Relaxed structures from a DFT study of these cases, among others:
- a bilayer of boron phosphide on MoSSe (S-Mo-Se from the bottom) in AbA Bc stacking; sites lettered from the bottom, anions in capitals, strained to a common lattice
- a bilayer of boron phosphide on MoSSe (S-Mo-Se from the bottom) in AbA Ca stacking; sites lettered from the bottom, anions in capitals, strained to a common lattice
- a bilayer of boron phosphide on MoSSe (S-Mo-Se from the bottom) midway between AbA Bc and AbA Ca stacking; sites lettered from the bottom, anions in capitals, strained to a common lattice
- a bilayer of boron phosphide on MoSSe (S-Mo-Se from the bottom) in AbA Ab stacking; sites lettered from the bottom, anions in capitals, strained to a common lattice
- a bilayer of boron phosphide on MoSSe (S-Mo-Se from the bottom) sliding from AbA Bc to AbA Ca stacking; sites lettered from the bottom, anions in capitals, strained to a common lattice
- a bilayer of boron phosphide on MoSSe (S-Mo-Se from the bottom) with its upper layer shifted 1/6 of the cell's long diagonal from AbA Ab stacking; sites lettered from the bottom, anions in capitals, strained to a common lattice
- a bilayer of boron phosphide on MoSSe (S-Mo-Se from the bottom) with its upper layer shifted 5/12 of the cell's long diagonal from AbA Ab stacking; sites lettered from the bottom, anions in capitals, strained to a common lattice
- a bilayer of boron phosphide on MoSSe (S-Mo-Se from the bottom) with its upper layer shifted 7/12 of the cell's long diagonal from AbA Ab stacking; sites lettered from the bottom, anions in capitals, strained to a common lattice

They can include metastable forms, forms that only their symmetry keeps from distorting, and reference structures, such as a clean host or a free molecule. Many lattices were held, and may come from another functional.

A free-standing sheet (1 B, 1 Mo, 1 P, 1 S and 1 Se atoms), relaxed in r2SCAN+rVV10:
5
Lattice="2.7847 -1.6078 0 2.7847 1.6078 0 0 0 21" pbc="T T F"
S 0 0 6.988
Mo 1.856 0 8.52
Se 0 0 10.222
P 0 0 14.017
B 1.856 0 14.017

A free-standing sheet (1 B, 1 Mo, 1 P, 1 S and 1 Se atoms), relaxed in r2SCAN+rVV10 with the layers' lateral shift held:
5
Lattice="2.7847 -1.6078 0 2.7847 1.6078 0 0 0 21" pbc="T T F"
S 0.001 0 7.054
Mo 1.856 0 8.586
Se 5.569 0 10.289
P 0.929 0 13.946
B 2.784 0 13.947

A free-standing sheet (1 B, 1 Mo, 1 P, 1 S and 1 Se atoms), relaxed in r2SCAN+rVV10:
5
Lattice="2.7847 -1.6078 0 2.7847 1.6078 0 0 0 21" pbc="T T F"
S 0 0 7.172
Mo 1.856 0 8.704
Se 0 0 10.407
P 1.856 0 13.861
B 3.713 0 13.865

A free-standing sheet (1 B, 1 Mo, 1 P, 1 S and 1 Se atoms), relaxed in r2SCAN+rVV10 with the layers' lateral shift held:
5
Lattice="2.7847 -1.6078 0 2.7847 1.6078 0 0 0 21" pbc="T T F"
S 5.568 0 7.137
Mo 1.857 0 8.669
Se 0.001 0 10.372
P 2.32 0 13.89
B 4.177 0 13.893

A free-standing sheet (1 B, 1 Mo, 1 P, 1 S and 1 Se atoms), relaxed in r2SCAN+rVV10 with the layers' lateral shift held:
5
Lattice="2.7847 -1.6078 0 2.7847 1.6078 0 0 0 21" pbc="T T F"
S 5.568 0 7.085
Mo 1.856 0 8.617
Se 0.001 0 10.32
P 2.785 0 13.951
B 4.641 0 13.952

A free-standing sheet (1 B, 1 Mo, 1 P, 1 S and 1 Se atoms), relaxed in r2SCAN+rVV10 with the layers' lateral shift held:
5
Lattice="2.7847 -1.6078 0 2.7847 1.6078 0 0 0 21" pbc="T T F"
S 5.569 0 7.043
Mo 1.856 0 8.576
Se 0.001 0 10.278
P 3.249 0 13.991
B 5.105 0 13.992

A free-standing sheet (1 B, 1 Mo, 1 P, 1 S and 1 Se atoms), relaxed in r2SCAN+rVV10:
5
Lattice="2.7847 -1.6078 0 2.7847 1.6078 0 0 0 21" pbc="T T F"
S 0 0 7.033
Mo 1.856 0 8.566
Se 0 0 10.268
B 0 0 13.999
P 3.713 0 13.998

A free-standing sheet (1 B, 1 Mo, 1 P, 1 S and 1 Se atoms), relaxed in r2SCAN+rVV10 with the layers' lateral shift held:
5
Lattice="2.7847 -1.6078 0 2.7847 1.6078 0 0 0 21" pbc="T T F"
S 0 0 7.02
Mo 1.857 0 8.552
Se 0 0 10.255
B 0.929 0 13.998
P 4.641 0 13.997

A free-standing sheet (1 B, 1 Mo, 1 P, 1 S and 1 Se atoms), relaxed in rev-vdW-DF2:
5
Lattice="2.7869 -1.609 0 2.7869 1.609 0 0 0 21" pbc="T T F"
S 0 0 7.021
Mo 1.858 0 8.561
Se 0 0 10.28
P 0 0 13.958
B 1.858 0 13.964

A free-standing sheet (1 B, 1 Mo, 1 P, 1 S and 1 Se atoms), relaxed in rev-vdW-DF2 with the layers' lateral shift held:
5
Lattice="2.7869 -1.609 0 2.7869 1.609 0 0 0 21" pbc="T T F"
S 0.001 0 7.083
Mo 1.857 0 8.623
Se 0 0 10.342
P 0.93 0 13.894
B 2.786 0 13.9

A free-standing sheet (1 B, 1 Mo, 1 P, 1 S and 1 Se atoms), relaxed in rev-vdW-DF2:
5
Lattice="2.7869 -1.609 0 2.7869 1.609 0 0 0 21" pbc="T T F"
S 0 0 7.202
Mo 1.858 0 8.743
Se 0 0 10.462
P 1.858 0 13.807
B 3.716 0 13.813

A free-standing sheet (1 B, 1 Mo, 1 P, 1 S and 1 Se atoms), relaxed in rev-vdW-DF2 with the layers' lateral shift held:
5
Lattice="2.7869 -1.609 0 2.7869 1.609 0 0 0 21" pbc="T T F"
S 5.572 0 7.167
Mo 1.858 0 8.708
Se 0.001 0 10.427
P 2.322 0 13.836
B 4.181 0 13.841

A free-standing sheet (1 B, 1 Mo, 1 P, 1 S and 1 Se atoms), relaxed in rev-vdW-DF2 with the layers' lateral shift held:
5
Lattice="2.7869 -1.609 0 2.7869 1.609 0 0 0 21" pbc="T T F"
S 5.572 0 7.11
Mo 1.858 0 8.651
Se 0.002 0 10.369
P 2.787 0 13.906
B 4.645 0 13.909

A free-standing sheet (1 B, 1 Mo, 1 P, 1 S and 1 Se atoms), relaxed in rev-vdW-DF2 with the layers' lateral shift held:
5
Lattice="2.7869 -1.609 0 2.7869 1.609 0 0 0 21" pbc="T T F"
S 5.573 0 7.067
Mo 1.858 0 8.608
Se 0.001 0 10.325
P 3.251 0 13.949
B 5.109 0 13.95

A free-standing sheet (1 B, 1 Mo, 1 P, 1 S and 1 Se atoms), relaxed in rev-vdW-DF2:
5
Lattice="2.7869 -1.609 0 2.7869 1.609 0 0 0 21" pbc="T T F"
S 0 0 7.054
Mo 1.858 0 8.595
Se 0 0 10.312
B 0 0 13.961
P 3.716 0 13.962

A free-standing sheet (1 B, 1 Mo, 1 P, 1 S and 1 Se atoms), relaxed in rev-vdW-DF2 with the layers' lateral shift held:
5
Lattice="2.7869 -1.609 0 2.7869 1.609 0 0 0 21" pbc="T T F"
S 0 0 7.046
Mo 1.858 0 8.586
Se 5.573 0 10.304
B 0.929 0 13.955
P 4.644 0 13.951

A free-standing sheet (1 B, 1 Mo, 1 P, 1 S and 1 Se atoms), relaxed in optB86b-vdW:
5
Lattice="2.7867 -1.6089 0 2.7867 1.6089 0 0 0 21" pbc="T T F"
S 0 0 7.021
Mo 1.858 0 8.561
Se 0 0 10.279
P 0 0 13.959
B 1.858 0 13.965

A free-standing sheet (1 B, 1 Mo, 1 P, 1 S and 1 Se atoms), relaxed in optB86b-vdW with the layers' lateral shift held:
5
Lattice="2.7867 -1.6089 0 2.7867 1.6089 0 0 0 21" pbc="T T F"
S 0.001 0 7.082
Mo 1.857 0 8.622
Se 0 0 10.341
P 0.93 0 13.895
B 2.786 0 13.901

A free-standing sheet (1 B, 1 Mo, 1 P, 1 S and 1 Se atoms), relaxed in optB86b-vdW:
5
Lattice="2.7867 -1.6089 0 2.7867 1.6089 0 0 0 21" pbc="T T F"
S 0 0 7.202
Mo 1.858 0 8.742
Se 0 0 10.462
P 1.858 0 13.808
B 3.716 0 13.814

A free-standing sheet (1 B, 1 Mo, 1 P, 1 S and 1 Se atoms), relaxed in optB86b-vdW with the layers' lateral shift held:
5
Lattice="2.7867 -1.6089 0 2.7867 1.6089 0 0 0 21" pbc="T T F"
S 5.572 0 7.167
Mo 1.858 0 8.707
Se 0.001 0 10.426
P 2.322 0 13.837
B 4.18 0 13.842

A free-standing sheet (1 B, 1 Mo, 1 P, 1 S and 1 Se atoms), relaxed in optB86b-vdW with the layers' lateral shift held:
5
Lattice="2.7867 -1.6089 0 2.7867 1.6089 0 0 0 21" pbc="T T F"
S 5.572 0 7.11
Mo 1.858 0 8.65
Se 0.002 0 10.368
P 2.787 0 13.907
B 4.645 0 13.909

A free-standing sheet (1 B, 1 Mo, 1 P, 1 S and 1 Se atoms), relaxed in optB86b-vdW with the layers' lateral shift held:
5
Lattice="2.7867 -1.6089 0 2.7867 1.6089 0 0 0 21" pbc="T T F"
S 5.573 0 7.067
Mo 1.858 0 8.607
Se 0.001 0 10.325
P 3.251 0 13.95
B 5.109 0 13.95

A free-standing sheet (1 B, 1 Mo, 1 P, 1 S and 1 Se atoms), relaxed in optB86b-vdW:
5
Lattice="2.7867 -1.6089 0 2.7867 1.6089 0 0 0 21" pbc="T T F"
S 0 0 7.054
Mo 1.858 0 8.595
Se 0 0 10.312
B 0 0 13.961
P 3.716 0 13.962

A free-standing sheet (1 B, 1 Mo, 1 P, 1 S and 1 Se atoms), relaxed in optB86b-vdW with the layers' lateral shift held:
5
Lattice="2.7867 -1.6089 0 2.7867 1.6089 0 0 0 21" pbc="T T F"
S 0 0 7.045
Mo 1.858 0 8.586
Se 5.573 0 10.303
B 0.929 0 13.955
P 4.644 0 13.952

A free-standing sheet (1 B, 1 Mo, 1 P, 1 S and 1 Se atoms), relaxed in LDA:
5
Lattice="2.7552 -1.5907 0 2.7552 1.5907 0 0 0 21" pbc="T T F"
S 0 0 7.07
Mo 1.837 0 8.592
Se 0 0 10.29
P 0 0 13.891
B 1.837 0 13.904

A free-standing sheet (1 B, 1 Mo, 1 P, 1 S and 1 Se atoms), relaxed in LDA with the layers' lateral shift held:
5
Lattice="2.7552 -1.5907 0 2.7552 1.5907 0 0 0 21" pbc="T T F"
S 0 0 7.133
Mo 1.836 0 8.655
Se 0 0 10.354
P 0.919 0 13.825
B 2.755 0 13.837

A free-standing sheet (1 B, 1 Mo, 1 P, 1 S and 1 Se atoms), relaxed in LDA:
5
Lattice="2.7552 -1.5907 0 2.7552 1.5907 0 0 0 21" pbc="T T F"
S 0 0 7.261
Mo 1.837 0 8.783
Se 0 0 10.485
P 1.837 0 13.723
B 3.674 0 13.734

A free-standing sheet (1 B, 1 Mo, 1 P, 1 S and 1 Se atoms), relaxed in LDA with the layers' lateral shift held:
5
Lattice="2.7552 -1.5907 0 2.7552 1.5907 0 0 0 21" pbc="T T F"
S 5.509 0 7.222
Mo 1.837 0 8.745
Se 0.001 0 10.445
P 2.296 0 13.758
B 4.133 0 13.768

A free-standing sheet (1 B, 1 Mo, 1 P, 1 S and 1 Se atoms), relaxed in LDA with the layers' lateral shift held:
5
Lattice="2.7552 -1.5907 0 2.7552 1.5907 0 0 0 21" pbc="T T F"
S 5.509 0 7.155
Mo 1.837 0 8.678
Se 0.002 0 10.377
P 2.755 0 13.846
B 4.592 0 13.852

A free-standing sheet (1 B, 1 Mo, 1 P, 1 S and 1 Se atoms), relaxed in LDA with the layers' lateral shift held:
5
Lattice="2.7552 -1.5907 0 2.7552 1.5907 0 0 0 21" pbc="T T F"
S 5.51 0 7.1
Mo 1.837 0 8.623
Se 0.001 0 10.321
P 3.214 0 13.908
B 5.051 0 13.911

A free-standing sheet (1 B, 1 Mo, 1 P, 1 S and 1 Se atoms), relaxed in LDA:
5
Lattice="2.7552 -1.5907 0 2.7552 1.5907 0 0 0 21" pbc="T T F"
S 0 0 7.083
Mo 1.837 0 8.606
Se 0 0 10.303
B 0 0 13.928
P 3.674 0 13.927

A free-standing sheet (1 B, 1 Mo, 1 P, 1 S and 1 Se atoms), relaxed in LDA with the layers' lateral shift held:
5
Lattice="2.7552 -1.5907 0 2.7552 1.5907 0 0 0 21" pbc="T T F"
S 0.001 0 7.087
Mo 1.837 0 8.61
Se 5.509 0 10.308
B 0.919 0 13.904
P 4.592 0 13.896

A free-standing sheet (1 B, 1 Mo, 1 P, 1 S and 1 Se atoms), relaxed in r2SCAN+rVV10 with the layers' lateral shift held:
5
Lattice="2.7847 -1.6078 0 2.7847 1.6078 0 0 0 21" pbc="T T F"
S 2.784 1.607 7.055
Mo 1.856 0 8.587
Se 0.001 0 10.29
P 2.785 0.401 13.949
B 4.641 0.402 13.95
